DFT results

DFT (r2SCAN) gives Zr6RuRh5 (space group Cmmm) a width of hyperbolic range of 0.00 eV and a mean interband ε2 from 800 to 2500 nm of 26.

DFT (r2SCAN) predicts that HfTaN₂ (space group Pbcm) has a width of hyperbolic range of 0.58 eV and a mean interband ε2 from 800 to 2500 nm of 16.

DFT (r2SCAN) gives NdAuSn (space group P63/mmc) a width of hyperbolic range of 0.00 eV and a mean interband ε2 from 800 to 2500 nm of 34.

DFT (r2SCAN) gives SrPd₃Ga₅ (space group Cmcm) a width of hyperbolic range of 0.00 eV and a mean interband ε2 from 800 to 2500 nm of 45.

DFT (r2SCAN) predicts that Mg₃Ga₈ (space group Immm) has a width of hyperbolic range of 0.00 eV and a mean interband ε2 from 800 to 2500 nm of 35.

DFT (r2SCAN) predicts that ScAuIn₂ (space group I4/mmm) has a width of hyperbolic range of 0.00 eV and a mean interband ε2 from 800 to 2500 nm of 54.

DFT (r2SCAN) gives TmAuIn (space group P6̄2m) a width of hyperbolic range of 0.31 eV and a mean interband ε2 from 800 to 2500 nm of 26.

DFT (r2SCAN) predicts that YSc₅Ni₆ (space group Cmmm) has a width of hyperbolic range of 0.00 eV and a mean interband ε2 from 800 to 2500 nm of 13.

r²SCAN+rVV10 predicts that Ag4Cl5 (space group P-1) has a width of hyperbolic range of 0.22 eV and a mean interband ε2 from 800 to 2500 nm of 3.3.

DFT (r2SCAN) gives Ca₂Pd₄GeSi₃ (space group P4̄m2) a width of hyperbolic range of 0.00 eV and a mean interband ε2 from 800 to 2500 nm of 40.

DFT (r2SCAN) gives ZnIn₈Sn₂ (space group C2/m) a width of hyperbolic range of 0.00 eV and a mean interband ε2 from 800 to 2500 nm of 68.

DFT (r2SCAN) gives BaSrSn6 (space group R-3m) a width of hyperbolic range of 0.00 eV and a mean interband ε2 from 800 to 2500 nm of 49.